Calculated properties

Compound, Case, Functional, Remark, Result
OH⁻ attack on SiCl(OH)₂-Cl in water leading to Si–Cl cleavage, "3 further explicit waters, etchant at 1 mol/L, direct path with no adduct", LC-ωPBE-D3(BJ)/SMD//B3LYP-D4, this method missed its lab check, "Gibbs energy of the reactant complex relative to the separated reactants (25 °C) -34.9 kJ/mol; Gibbs energy of the transition state relative to the separated reactants (Si-O forms, Si-Cl breaks and 3 H transfers, 25 °C) 16.1 kJ/mol; Gibbs energy of the product complex relative to the separated reactants (25 °C) -122.1 kJ/mol"
aqueous cleavage of the Si-O bond of Si(CH2SiH3)(OH)2-OSiH3 (a cluster model of a low-k film or a silane's monolayer) by H3PO4, "3 further explicit waters, etchant at 1 mol/L, associative path", PBE0-D3(BJ)/SMD//B3LYP-D4, this method missed its lab check, "Gibbs energy of the reactant complex relative to the separated reactants (25 °C) 8.5 kJ/mol; Gibbs energy of the first transition state relative to the separated reactants (Si-O forms, 25 °C) 61.1 kJ/mol; Gibbs energy of the first intermediate relative to the separated reactants (adduct, 25 °C) 56.4 kJ/mol; Gibbs energy of the second transition state relative to the separated reactants (H transfer, 25 °C) 62.7 kJ/mol; Gibbs energy of the second intermediate relative to the separated reactants (adduct, 25 °C) 62.8 kJ/mol; Gibbs energy of the third transition state relative to the separated reactants (Si-O breaks and 2 H transfers, 25 °C) 78.4 kJ/mol"
aqueous cleavage of the Si-O bond of SiF3-OAs(OH)2 (a cluster model of arsenic-doped oxide) by water (helped by H3PO4), "3 further explicit waters, etchant at 1 mol/L, associative path", PBE0-D3(BJ)/SMD//B3LYP-D4, this method missed its lab check, "Gibbs energy of the reactant complex relative to the separated reactants (25 °C) 16.8 kJ/mol; Gibbs energy of the first transition state relative to the separated reactants (Si-O forms, 25 °C) 24.3 kJ/mol; Gibbs energy of the first intermediate relative to the separated reactants (adduct, 25 °C) 12.9 kJ/mol; Gibbs energy of the second transition state relative to the separated reactants (H transfer, 25 °C) 29.0 kJ/mol; Gibbs energy of the second intermediate relative to the separated reactants (adduct, 25 °C) 7.9 kJ/mol; Gibbs energy of the third transition state relative to the separated reactants (H transfer, 25 °C) 26.0 kJ/mol"
Ge-Sn bond breaking by HF₂⁻(aq) in GeSn modeled as a Ge(OH)₃-SnH₃ cluster, "3 further explicit waters, etchant at 1 mol/L, associative path", PBE0-D3(BJ)/SMD//B3LYP-D4, this method missed its lab check, "Gibbs energy of the reactant complex relative to the separated reactants (25 °C) 17.4 kJ/mol; Gibbs energy of the first transition state relative to the separated reactants (Ge-F forms, 25 °C) 43.7 kJ/mol; Gibbs energy of the first intermediate relative to the separated reactants (adduct, 25 °C) 39.1 kJ/mol; Gibbs energy of the second transition state relative to the separated reactants (Ge-Sn breaks, 25 °C) 104.5 kJ/mol; Gibbs energy of the second intermediate relative to the separated reactants (with the bond broken and a new group on the center, 25 °C) 90.8 kJ/mol; Gibbs energy of the third transition state relative to the separated reactants (Ge-F forms and H transfer, 25 °C) 110.4 kJ/mol"